According to ωB97M-V/SMD//B3LYP-D4, the first transition state in the aqueous cleavage of the Si-H bond of Si(GeH3)2(OH)-H (a cluster model of SiGe) by F⁻ (3 further explicit waters, etchant at 1 mol/L, associative path; at this point: Si-F forms) has a Si–H(leaving group) Wiberg bond index of 0.88, an IAO-derived charge of the silicon center of 0.89 e, an IAO charge on the leaving H of -0.18 e and a Si-F Wiberg bond order (forming bond) of 0.20.
At the ωB97M-V/SMD//B3LYP-D4 level, the intermediate in the aqueous cleavage of the Si-H bond of Si(SiH3)2(OH)-H (a cluster model of silicon) by HF2⁻ (3 further explicit waters, etchant at 1 mol/L, associative path; at this point: adduct) shows a Si–H(leaving group) Wiberg bond index of 0.91, an IAO-derived charge of the silicon center of 0.73 e, an IAO charge on the leaving H of -0.17 e and a Wiberg bond index (WBI) for the new Si-F bond of 0.33.
At the ωB97M-V/SMD//B3LYP-D4 level, the second transition state in the aqueous cleavage of the Si-H bond of SiH(SiH3)2-H (a cluster model of silicon) by OH⁻ (3 further explicit waters, etchant at 1 mol/L, associative path; at this point: Si-H breaks) shows a Si–H(leaving group) Wiberg bond index of 0.10, an IAO-derived charge of the silicon center of 0.66 e and an IAO charge on the leaving H of -0.48 e.
At the ωB97M-V/SMD//B3LYP-D4 level, the first transition state in the aqueous cleavage of the Si-H bond of SiH(SiH3)2-H (a cluster model of silicon) by F⁻ (1 further explicit water, etchant at 1 mol/L, associative path; at this point: Si-F forms) shows a Si–H(leaving group) Wiberg bond index of 0.94, an IAO-derived charge of the silicon center of 0.37 e, an IAO charge on the leaving H of -0.14 e and a Si-F Wiberg bond order (forming bond) of 0.15.
According to ωB97M-V/SMD//B3LYP-D4, the intermediate in the aqueous cleavage of the Si-H bond of Si(SiH3)(CH3)(OH)-H (a cluster model of silicon with carbon) by water (3 further explicit waters, in pure water, associative path; at this point: adduct) has a Si–H(leaving group) Wiberg bond index of 0.75, an IAO-derived charge of the silicon center of 1.12 e and an IAO charge on the leaving H of -0.30 e.
According to ωB97M-V/SMD//B3LYP-D4, the transition state in the aqueous cleavage of the Si-H bond of Si-H on the dimer of a nine-atom cage cut from Si(100) and capped with H (a cluster model of silicon) by HF (3 further explicit waters, etchant at 1 mol/L, direct path with no adduct; at this point: Si-F forms, Si-H breaks and 3 H transfers) has a Si–H(leaving group) Wiberg bond index of 0.37, an IAO-derived charge of the silicon center of 0.56 e, an IAO charge on the leaving H of -0.29 e and a Si-F Wiberg bond order (forming bond) of 0.51.
At the ωB97M-V/SMD//B3LYP-D4 level, the second transition state in the aqueous cleavage of the Si-H bond of Si(SiH3)F2-H (a cluster model of silicon) by HF2⁻ (3 further explicit waters, etchant at 1 mol/L, associative path; at this point: Si-F forms and H transfer) shows a Si–H(leaving group) Wiberg bond index of 0.81, an IAO-derived charge of the silicon center of 1.39 e, an IAO charge on the leaving H of -0.26 e and a Si-F Wiberg bond order (forming bond) of 0.19.
According to ωB97M-V/SMD//B3LYP-D4, the intermediate in the aqueous cleavage of the Si-H bond of Si(AsH2)(SiH3)(OH)-H (a cluster model of silicon with arsenic) by HF (3 further explicit waters, etchant at 1 mol/L, associative path; at this point: adduct) has a Si–H(leaving group) Wiberg bond index of 0.87, an IAO-derived charge of the silicon center of 1.01 e, an IAO charge on the leaving H of -0.19 e and a Wiberg bond index (WBI) for the new Si-F bond of 0.39.